Simulation summary

tetragonal W-Ir-Cu compound WIrCu in #129 by r²SCAN -> ρ$_{0λ}$ along c 16.08 10⁻¹⁶ Ω m²
NiZnGa in P42/mmc by r²SCAN -> ρ$_{0λ}$ along c 12.45 10⁻¹⁶ Ω m²